Calculated properties

La3Y3P2S4 [Cm, #8] was studied in N12 (remark: doubtful: it includes the strain energy of another functional's geometry), where its energy relative to the composition-weighted average of Y3PS2 and La3PS2 in their C2/m forms equals 18.14 meV per atom.